Simulation summary

Q: What does DFT (PBEsol) give for Ca on Si's site in 3C-SiC in F-43m (charge +1, 3 unpaired electrons) (remark: from a small supercell, whose images affect the defect strongly)?
A: The on-site spring constant k_min of calcium in the most compliant direction is 11.0 eV/Å², the middle eigenvalue of the on-site force-constant matrix of Ca is 11.1 eV/Å² and the maximum principal value of the onsite force-constant tensor Φii of the calcium atom is 11.1 eV/Å².